Simulation summary

At the rev-vdW-DF2 level, CH2CN adsorbed on Si-terminated NiSi2(111) (remark: this method missed its lab check) shows an energy of formation from CH4(g), NH3(g) and H2(g) of 2.98 eV.

According to DFT-HSE06, a Ga-vacancy complex (Ga(Si)–V(Si)) in diamond cubic Si (at the global minimum of its migration energy profile) (remark: the same calculation in r2SCAN missed its lab check) has a P_min (q = -1, EF at VBM), lowest principal value of the elastic dipole tensor Pij (P > 0 for expansion) of -9.7 eV, an intermediate principal double-force moment of the defect (elastic dipole, positive = expansive), charge -1, Fermi level at the top of the valence band of -2.8 eV and a maximum eigenvalue of the elastic dipole tensor Pij for q = -1 and EF = E_VBM (positive = expansive) of -2.8 eV.

According to DFT-r2SCAN, a Zn atom (bonded to 3 O; to 4 O without the defect; 1.90 Å from the defect) at an O vacancy holding one H (charge -1; as H on metal; the missing O was bonded to 1 Ga and 2 Zn; nearest metals In at 1.6 Å, In at 1.8 Å, Zn at 1.9 Å, Zn at 3.5 Å and In at 3.6 Å) in amorphous phase of In-Ga-Zn-O with 5:1:3 cation stoichiometry (remark: not checked against measurements; a learned potential made the glass; it may ionize in a larger cell; metals trap two of the electrons, and in HSE06 such forms are almost never as stable as charge +1; without the cell's charged background, about 0.2 eV higher per unit of positive charge; with the core hole its sign may differ) has an initial-state Zn 1s core-level binding energy shift relative to the Zn average in the defect-free film of 0.46 eV and a defect-induced initial-state shift in the Zn 1s binding energy of the same atom of 0.77 eV.

At the r2SCAN ΔSCF on r2SCAN+rVV10 geometries level, a C atom (in C2H6N; bonded to 3 H and N; one of 2 alike) of the adsorbed product of the step Hf(NMe2)4 → Hf(NMe2)3* + NMe2* on clean Ru(0001) surface (coverage = 0.99/nm2) (remark: its lab check passed, but had no case like this; the product may have lower forms) shows a BE(C 1s) relative to the Fermi edge with single-line experimental calibration of 285.28 eV.